DFT results

Hf4VN4 (I4/m), (100) surface, 6.9 Å film / PBEsol / E_surf 2.2 J/m²
monoclinic ordered Ba0.75Sr0.25 (C2/m), (100) surface, thickness t = 9.2 Å / r2SCAN+D3(BJ)+SOC (remark: doubtful: it includes the strain energy of another functional's geometry) / E_surf 0.4 J/m²
orthorhombic Sc2MnRh3 (Cmmm), (100) surface, thickness t = 6.5 Å / r2SCAN+rVV10 / E_surf 2.2 J/m²
orthorhombic CsAu2P (Cmcm), (110) surface, thickness t = 8.7 Å / r2SCAN / E_surf 0.5 J/m²